Computed values

Crystal & System & Theory & Remark & Transition level above valence band of GaAs (-1/-2) [eV] \\
\hline
As dangling bond (backed by three Ga) with added OH near the interface of HfO2 on GaAs(110) & 1.1 Å into the GaAs from interface 2, the lower (110) face of GaAs against HfO2 & r2SCAN & one site in one model; a lower structure may be missing; the passivant doesn't stay bonded at the defect; the defect moves or rebonds away from this site; its depth differs with its charge; the same calculation in HSE06 missed its lab check & 0.08 \\